## AlGa2Ni2 (P-3m1, #164)
PET-OMAD-S (machine-learned potential) results
remark: without LO-TO splitting
highest Γ-point phonon frequency: 357 cm⁻¹

## CoNiPt2 (P4/mmm, #123)
PBEsol results
electronic density of states near the Fermi level (within about 0.2 eV): 1.251 states/eV per atom
mean Fermi velocity ⟨vF⟩: 3.170 10⁵ m/s
spin polarization near the Fermi level: -62.99 %
maximum local spin moment: 1.915 μB

## Mg2Ge4S3Se3 (Cm)
HSE06 results
calculated energy gap: 1.16 eV

## Ag4MgP2 (P42/mnm, #136)
PBEsol results
lowest optical-branch frequency at the BZ center (negative for an imaginary mode): -65.55 cm⁻¹

## AgInSn (Ima2, #46)
r2SCAN results
ΔEf: 0.05 eV per atom

## KRb3Pd2H4 (Amm2), -0.8% uniaxial strain along [010]
HSE06 results
cell volume per atom: 23.5 Å³/atom

## K2S4SiZn (I-4, #82)
r2SCAN+D3(BJ)-ATM results
conduction-band effective mass: 0.37 m_0

## Cd4PbSe5 (I-4, #82)
r2SCAN results
conduction-band effective mass: 1.29 m_0

## Cs3RbAu4 (Pm-3m)
PBEsol+D3 results
conduction-band effective mass: 0.24 m_0

## ZrNi4Zn (F-43m)
r2SCAN results
electron-phonon coupling constant λ: 0.236
conduction-electron mean free path at 300 K: 5.561 nm

## Ta5Fe (P4/mmm), +2.4% biaxial strain in the (100) plane
LDA results
magnetic moment: 0.05 μB/atom

## Sn2MnTe4 (C2/m)
MACE-MPA-0 (machine-learned potential) results
cell volume per atom: 30.9 Å³/atom

## Li2BaZrO4 (I-42m)
MGGAC results
hole conductivity effective mass (directional harmonic mean): 1.637 m_0

## O4VY (I41/a, #88), lattice parameters set to ScVO4 values
HSE06 results
calculated direct gap Eg,dir: 4.458 eV
measured: unstrained O4VY (I41/amd): optical gap 4.0 eV (absorption edge, approximate)

## TaMo6 (R-3m)
HSE06 results
calculated energy gap: 0.00 eV

## Pd3Au (R-3m)
EAM (force field) results
cell volume per atom: 15.3 Å³/atom

## AlO6Pb2Ta (Fm-3m, #225)
PBEsol results
hole conductivity effective mass (directional harmonic mean): 0.430 m_0
G_VRH: 97.83 GPa
modulus of elasticity (Hill average): 250.2 GPa
single-crystal elastic constant C11: 297.9 GPa
single-crystal elastic constant C12: 133.8 GPa
single-crystal elastic constant C44: 110.1 GPa

## Re4ScTi (F-43m, #216), lattice parameters set to ScTiMn4 values
PET-OMat-S (machine-learned potential) results
lowest optical-branch frequency at the BZ center (negative for an imaginary mode): 97.21 cm⁻¹

## Al2MnV (F-43m, #216), uniaxial strain ε = -1% along [110]
LDA results
calculated energy gap: 0.21 eV

## Cu4InSc (F-43m, #216)
rev-vdW-DF2 results
electronic density of states near the Fermi level (within about 0.2 eV): 0.112 states/eV per atom

## Al4ScY (F-43m, #216)
PBEsol results
electronic density of states near the Fermi level (within about 0.2 eV): 0.643 states/eV per atom
G_VRH: 64.60 GPa
modulus of elasticity (Hill average): 155.7 GPa
single-crystal elastic constant C11: 185.4 GPa
single-crystal elastic constant C12: 39.31 GPa
single-crystal elastic constant C44: 59.49 GPa

## Cs2LiNaSe4Zn2 (C222, #21)
PET-OMat-S (machine-learned potential) results
ΔEf: -1.02 eV per atom

## AgAl2YZn (I4mm, #107), lattice parameters set to YCuZnAl2 values
HSE12s results
remark: without LO-TO splitting
highest Γ-point phonon frequency: 325 cm⁻¹

## O4Sc2Sr (P21/m, #11)
r2SCAN results
ΔEf: -3.64 eV per atom